DFT results

formula, system, functional, remark, net Ir loading per cycle at T = 100 °C [atoms/nm²]
thermal atomic layer deposition of iridium on Ir(211) from Ir(MeCp)(chd) with HCOOH as the co-reactant, "doses: 10 Pa for 2 s then 100 Pa for 10 s, with 5 s purges, chd: 1,3-cyclohexadiene", a mean-field microkinetic model on rev-vdW-DF2 (worse than guessing on published processes), "this model missed its lab check; every site acts as a step edge in the model; the precursor already loosens a ligand as it lands; the model has no sink for the precursor's carbon, so any that stays limits growth; no growth of Ir, with solid C favoured; that may be false, as this functional puts deposition too far uphill; not yet steady; may be a numerical spike; a gap in growth may be false, as a full layer can jam in the model", 0.0075